[DFT (r2SCAN)] ZnCu2Se3 (Cc, monoclinic): theoretical VBM–CBM gap = 0.0 eV
[hybrid DFT (HSE06)] TmSm2Na3Se6 (C2/m, monoclinic) (remark: 4f levels left out): theoretical VBM–CBM gap = 2.6 eV
[DFT (r2SCAN)] PtPdMg4La2 (Amm2, orthorhombic): theoretical VBM–CBM gap = 0.0 eV
[hybrid DFT (HSE06)] Rb2NaCuCl6 (Fm-3m): theoretical VBM–CBM gap = 1.4 eV
[GW (G0W0@r2SCAN)] GeSe2 (Ibam, orthorhombic): theoretical VBM–CBM gap = 2.4 eV; vs observed: GeSe2 (amorphous): optical gap = 2.2 eV (optical absorption)
[hybrid DFT (HSE06)] NpZnRbTe3 (Cmcm, orthorhombic): theoretical VBM–CBM gap = 1.5 eV
[hybrid DFT (HSE06)] CoF2 (Pbcn, orthorhombic): theoretical VBM–CBM gap = 5.0 eV
[DFT (r2SCAN)] BaHf2N3 (Immm): theoretical VBM–CBM gap = 0.0 eV
[hybrid DFT (HSE06)] Ag8MnSe6 (Pmn21): theoretical VBM–CBM gap = 0.0 eV
[hybrid DFT (HSE06)] CuHf2As3 (P-4m2, tetragonal): theoretical VBM–CBM gap = 0.0 eV
[hybrid DFT (HSE06)] double perovskite ScAgCs2Br6: theoretical VBM–CBM gap = 4.1 eV
[hybrid DFT (HSE06)] OsTl2Cl4F2 (C2/m, monoclinic): theoretical VBM–CBM gap = 2.1 eV
[hybrid DFT (HSE06)] SrAs2S4 (Cc, monoclinic): theoretical VBM–CBM gap = 2.5 eV
[hybrid DFT (HSE06)] Ti2TeSe3 (C2/m, monoclinic): theoretical VBM–CBM gap = 0.0 eV
[DFT (r2SCAN)] NiRhPtZn (I-4m2): theoretical VBM–CBM gap = 0.0 eV
[hybrid DFT (HSE06)] ZnNiCoO9P2 (Pnma, orthorhombic): theoretical VBM–CBM gap = 1.5 eV
[r2SCAN+rVV10] Tl6SeBr2Cl2 (C2/m): theoretical VBM–CBM gap = 1.4 eV
[hybrid DFT (HSE06)] RhZrAs (F-43m, cubic): theoretical VBM–CBM gap = 1.7 eV
[hybrid DFT (HSE06)] C12H8Cl2MnN4 (P2_1/c, monoclinic): theoretical VBM–CBM gap = 3.2 eV
[hybrid DFT (HSE06)] MgTeCl6 (C2/m): theoretical VBM–CBM gap = 3.2 eV
[GW (G0W0@r2SCAN)] kyanite-type Al2GeO5: theoretical VBM–CBM gap = 7.4 eV
[hybrid DFT (HSE06)] Fr2TlAuCl6 (Fm-3m): theoretical VBM–CBM gap = 0.0 eV
[hybrid DFT (HSE06)] Tb(HSeO3)(SeO3)·2H2O (P212121) (remark: 4f levels left out): theoretical VBM–CBM gap = 6.2 eV
[hybrid DFT (HSE06)] LiNa2CsF4 (Cmcm, orthorhombic): theoretical VBM–CBM gap = 8.2 eV